rev-vdW-DF2 gives the surface reaction Ru(acac)(CO)(ads) → Ru(CO)(ads) + acac(ads) on Ru(0001) (acac: acetylacetonate) (remark: DFT didn't follow the whole path) a Ru-O bond length in the transition state (breaking bond) of 3.11 Å, a modulus of the imaginary harmonic frequency of the transition structure on a rigid slab of 31 cm⁻¹, a Bader charge on the adsorbate in the transition state (net) of -1.21 e and a ZPE correction to E_a,fwd of -0.15 eV.